First-principles data

r2SCAN+rVV10 predicts that a shorted capacitor of tetragonal (P4mm) BaTiO3 (001) between Ru(0001) electrodes (11 cation planes thick, ending in TiO2, hcp Ru strained to fit the film, abrupt single-domain model, at the interface that the polarization points away from) (remark: not checked against measurements) has an areal number density of film O to electrode Ru contacts of 12.7 per nm², a length of the shortest contact between oxygen in the film and ruthenium in the electrode of 2.13 Å, an average O(film)–Ru(electrode) contact distance of 2.21 Å, an areal number density of film Ti to electrode Ru contacts of 27.6 per nm², a length of the shortest contact between titanium in the film and ruthenium in the electrode of 2.49 Å and an average Ti(film)–Ru(electrode) contact distance of 3.03 Å.